Task: estimate the TASK result for nickel on a lattice site (NiC) in cubic diamond (C) (1 in 54).
Answer: reflectivity R(λ = 589 nm) 16.87 %, n at 589 nm 2.394, extinction coefficient κ (λ = 589 nm) 0.008, n at 193 nm 2.753 and extinction coefficient κ (λ = 193 nm) 0.202

Task: estimate the GGA-PBEsol result for a Mg2RhSi(10-10) slab (space group P6_3/mmc) (10.8 Å film).
Answer: work function φ 3.75 eV